| Compound | Symmetry | Case | Theory | Remark | Result |
|---|---|---|---|---|---|
| Ge₄Rh | P3₁21, No. 152 | Pb_Ge (site 1 of 3), 1/24 substitution | DFT-PBEsol | - | DOS near EF (about ±0.4 eV) 0.294 states/eV per atom |
| Ga₂Pt₄Sr | P4₂/mnm, No. 136 | - | DFT-PBEsol | - | DOS near EF (about ±0.4 eV) 0.379 states/eV per atom |
| Ca₄Pt₃(101̄1) surface | R3̄m, No. 166 | d_slab = 8.3 Å | DFT-HSE06 | - | calculated band-gap energy 0.00 eV |
| Al₂Fe₃Si(101̄0) surface | P6₃/mmc, No. 194 | d_slab = 12.4 Å | DFT-PBEsol | - | surface energy σ 2.28 J m-2 |
| Sc₃Se₂Si | Immm, No. 71 | - | PET-OMat-S (machine-learned potential) | - | isotropic shear modulus μ (Hill approximation) 48.25 GPa; E_VRH 120.2 GPa; Poisson's ratio (Voigt–Reuss–Hill average) 0.246 |
| SrLaGa2 | P-1 | neutral Ga-on-La antisite, 32-atom cell, from the pure elements | DFT-PBEsol | - | defect formation energy 1.35 eV |
| Al₃MoRu₄ | I4/mmm, No. 139 | - | MACE-MPA-0 (machine-learned potential) | - | isotropic shear modulus μ (Hill approximation) 128.4 GPa; E_VRH 329.2 GPa; second-order elastic constant C11 438.8 GPa; second-order elastic constant C12 160.3 GPa; second-order elastic constant C13 168.0 GPa; second-order elastic constant C33 396.5 GPa |
| InPbRh₃S₂ | R3̄m, No. 166 | neutral V_S, vs. pure elements, 28 atoms/cell | AM05 | doubtful: it includes the strain energy of another functional's geometry | defect formation energy 2.80 eV |
| Bi₄Pt₂Rh | - | film, in (001) orientation,, film thickness ~12 Å, plane indexed on the ordered lattice, Sn replacing the outermost Bi atoms | DFT-PBEsol | - | ⟨dNN⟩ 2.652 Å; out-of-plane distance between the outermost atoms 10.56 Å; shortest interatomic distance between a substituted site and the remainder of the film 2.605 Å |
| F₆MgRa₂(100) surface | I4/mmm, No. 139 | d_slab = 4.1 Å | DFT-r2SCAN | - | surface energy σ 0.47 J m-2 |
| LaYAgCu | - | (110) film, about 8 Å thick | DFT-r2SCAN | - | DOS near EF (about ±0.2 eV) 0.868 states/eV per atom |
| Ag₂CdSeSiTe₃ | P1, No. 1 | - | PBE0 | - | calculated band-gap energy 1.58 eV |
| CoCu₃Ni(112̄0) surface | R3m, No. 160 | d_slab = 5.0 Å | DFT-PBEsol | - | surface energy σ 2.30 J m-2 |
| SrNiCuGa | R3m | Li substituting for Cu, 1 in 8 | DFT-PBEsol | - | ΔE_sub 0.15 eV |
| CdSb₄Sn₂Zn | I4̄, No. 82 | - | MACE-MPA-0 (machine-learned potential) | - | isotropic shear modulus μ (Hill approximation) 12.95 GPa; E_VRH 35.21 GPa; highest Gamma-point phonon wavenumber of the calculated cell 171.8 cm-1; ΔE_mix vs. I4̄2d ZnSnSb₂ and I4̄2d CdSnSb₂ 4.404 meV/atom; Poisson's ratio (Voigt–Reuss–Hill average) 0.359; longitudinal wave velocity of the polycrystalline aggregate 3.274 km s⁻¹ |
| CHf₃Sb(100) surface | Cmcm, No. 63 | d_slab = 3.5 Å | rev-vdW-DF2 | - | DOS near EF (about ±0.2 eV) 0.819 states/eV per atom |